Calculated properties

the reaction Al(CH3)3* → Al(CH3)2* + CH3* on Ru(0001) precovered with 5.9 CH3 per nm², 1.02 nm² cell / harmonic transition-state theory on RPBE//rev-vdW-DF2 (remark: the layer rearranges into a higher form than its reference, and a lower one may exist; may be too fast, as any rise to the separated fragments isn't counted; the reactant is unbound in this method, so this means little) / log10 of the forward rate constant in s⁻¹ (200 °C): 10.3 / log10 of the forward rate constant in s⁻¹ (300 °C): 10.9 / log10 of the forward rate constant in s⁻¹ (400 °C): 11.3
bimolecular surface reaction of Al(CH3)2 and MoOCl3 adsorbates to Al(CH3)2Cl and MoOCl2 adsorbates on the (110) face of molybdenum / harmonic transition-state theory on RPBE//rev-vdW-DF2 (remark: further bonds break past the saddle) / log10 of the forward rate constant in s⁻¹ (200 °C, per site at unit coverages): 10.4 / log10 of the forward rate constant in s⁻¹ (300 °C, per site at unit coverages): 10.7 / log10 of the forward rate constant in s⁻¹ (400 °C, per site at unit coverages): 10.9 / log10 of the backward rate constant in s⁻¹ (300 °C, per site at unit coverages): 11.0
NH3* dissociation to NH2* + H* on Cl/Rh(111) with 4.0 Cl atoms/nm², surface cell area 1.01 nm² / harmonic transition-state theory on RPBE//rev-vdW-DF2 / log10 of the forward rate constant in s⁻¹ (200 °C): -2.6 / log10 of the forward rate constant in s⁻¹ (300 °C): 0.0 / log10 of the forward rate constant in s⁻¹ (400 °C): 1.9 / log10 of the backward rate constant in s⁻¹ (300 °C, per site at unit coverages): 4.7 / log10 of the reaction probability per collision from the gas (300 °C, if the layer doesn't block it): -12.4